Simulation summary

We ran DD-RSH-CAM on Pt on Mg's site in Mg3CdTe4 (space group P-43m) (an ordered alloy) and found that its photoluminescence linewidth at room temperature for recombination of a valence-band hole with the defect in charge state -1 is 0.31 eV. When interstitial C in PtAl2 (space group Fm-3m) (another low site, C takes a site of Pt and pushes that atom out, C next to 6 Al, host Pt displaced off the lattice sites, 0.60 Å from the nearest ideal Pt site) is calculated with DFT (r2SCAN) (remark: not checked against measurements; the lowest interstitial has a host atom off its site, which may take a high barrier to reach), the site energy relative to the r2SCAN minimum, C surrounded by 5 Al with displaced host Pt, ZPE-uncorrected is 0.01 eV. When an O atom (bonded to 2 Ga and 1 Zn; 3.06 Å from the defect) at interstitial H (charge +1; as a hydroxyl; nearest metals Ga at 2.4 Å, Ga at 2.5 Å, Ga at 2.7 Å, Ga at 3.1 Å and Ga at 3.4 Å) in amorphous ternary oxide containing gallium and zinc in a mole ratio of 5 to 1 is calculated with LAK on r2SCAN geometries (remark: such values missed their lab check; a learned potential made the glass; includes a lasting rearrangement of the glass), the ¹⁷O quadrupolar coupling constant C_Q is 5.03 MHz. We ran DFT (r2SCAN) on an In atom (bonded to 6 O; 3.74 Å from the defect) at an O vacancy (charge +2; the missing O was bonded to 1 In and 3 Zn; nearest metals Zn at 2.2 Å, In at 2.3 Å, Zn at 2.3 Å, Zn at 2.9 Å and Zn at 3.7 Å) in amorphous In-Ga-Zn oxide (In:Ga:Zn = 5:1:6) (remark: such values missed their lab check, which had only other elements; a learned potential made the glass; includes a lasting rearrangement of the glass; the sign means little, as η is near 1) and found that its ¹¹⁵In quadrupolar coupling constant C_Q is 147 MHz and its EFG asymmetry parameter η is 0.99. We ran r2SCAN with a full core hole on an O atom (neighbours Ga at 1.88 Å (which has 4 O), In at 2.22 Å (6 O), In at 2.23 Å (6 O), In at 2.35 Å (6 O)) in amorphous phase of In-Ga-Zn-O with 3:2:1 cation stoichiometry (no defects, quench #1, broadening = 1 eV, energy calibrated to expt. ZnO peak) (remark: not checked against measurements; a learned potential made the glass) and found that its maximum cross-section σ$_{max}$ of the 1st of 2 O K-edge absorption peaks is 1.33 Mb and its cross section at the 2nd of 2 maxima in the O K-edge NEXAFS is 0.78 Mb. When Sb on N's site in wurtzite AlN (space group P63mc) (charge +1, spin 1/2, about C3v symmetry, nucleus: Al with 4 N at 1.88 to 1.90 Å, 3.56 Å from the atom with the most spin, mean of 6 alike) is calculated with hybrid DFT (HSE06), the ²⁷Al quadrupolar coupling constant is 2.16 MHz, the EFG asymmetry parameter η is 0.82 and the net spin within the atom's Voronoi cell is 0.000 electrons. When a C atom (in a molecule with no bond to the surface; bonded to H, N and C; one of 2 alike) of intact adsorbed pyrrole on bare Cu(111) slab (surface coverage 1.14 nm⁻²) is calculated with PBEsol ΔSCF on r2SCAN+rVV10 geometries (remark: its lab check passed, but had no case like this; a charge-transfer final state, so the main line may lie higher), the C 1s binding energy (referenced to the Fermi level, calibrated to one measured line) is 285.32 eV. We ran r2SCAN ΔSCF on r2SCAN+rVV10 geometries on a Si atom (in H8NSi3; bonded to 3 H and N, and to Cu of the surface) of reacted trisilylamine (split into H8NSi3 (on Cu and O) and H (on Cu)) on bare Cu$_{2}$O (111) substrate (surface coverage 0.81 nm⁻²) (remark: its lab check passed, but had no case like this; another termination may be more stable; the surface is metastable, as it has a lower form; other products may be lower) and found that its Si 2p3/2 BE (vs. E$_{vac}$ of the adsorbate-free surface, one-point calibration to experiment) is 106.66 eV.